Computed values

Within HSE06, the (11-20) surface of trigonal europium aluminum germanide EuAl<sub>2</sub>Ge<sub>2</sub> [#164] (6.3 Å slab) is found to have a density of states within about 0.2 eV of the Fermi level of 0.155 states/eV per atom, a spin polarisation near the Fermi level of 56.11 % and a largest spin moment on one atom of 6.959 μB.

The (110) surface of U2PtC2 [I4/mmm] (7.4 Å film) was studied in LDA, where its density of states within about 0.2 eV of the Fermi level equals 2.071 states/eV per atom, its spin polarisation near the Fermi level equals 68.53 % and its largest spin moment on one atom equals 1.096 μB.

Within r2SCAN, the (100) surface of BaAg2Zn2 [I4/mmm] (7.1 Å film) (remark: doubtful) is found to have a density of states within about 0.2 eV of the Fermi level of 0.395 states/eV per atom.

The (10-10) surface of hR24-WB3 [R-3m] (7.5 Å film) was studied in PBEsol, where its density of states within about 0.2 eV of the Fermi level equals 0.307 states/eV per atom.

Within SOGGA, the (11-20) surface of trigonal hafnium titanium nitride HfTiN [#156] (9.3 Å slab) is found to have a density of states within about 0.2 eV of the Fermi level of 0.824 states/eV per atom.

The (100) surface of La2ScTe2S2 [I4/mmm] (7.2 Å film) was studied in r²SCAN+D3(BJ)-ATM, where its density of states within about 0.2 eV of the Fermi level equals 0.528 states/eV per atom.

The (11-20) surface of trigonal ordered Ba<sub>0.5</sub>Ca<sub>0.5</sub>PtGa [#164] (4.4 Å slab) was studied in PBEsol (remark: doubtful), where its density of states within about 0.2 eV of the Fermi level equals 0.292 states/eV per atom.

Within rMS-RPBEl, the (1 1 0) surface of cubic La-Y-In-Ga compound LaYInGa [#216] (5.3 Å slab) is found to have a density of states within about 0.2 eV of the Fermi level of 1.072 states/eV per atom.

Within HSE06, a (100) film of Ca2MgPt2 (about 9 Å thick, with Cd for the outermost Ca) (remark: doubtful) is found to have a density of states within about 0.2 eV of the Fermi level of 0.290 states/eV per atom.

Within r2SCAN, the (110) surface of MgIr4 [I4/m] (17.2 Å film) is found to have a density of states within about 0.2 eV of the Fermi level of 0.724 states/eV per atom.

Within PBEsol, the (0 1 0) surface of monoclinic hafnium platinum silicide HfPtSi [#11] (7.8 Å slab) is found to have a density of states within about 0.2 eV of the Fermi level of 0.616 states/eV per atom.

tetragonal Sr-Pd-Ga-Sn compound SrPd<sub>2</sub>GaSn [#129] was studied in vdW-DF3-opt1, where its density of states within about 0.2 eV of the Fermi level equals 0.578 states/eV per atom.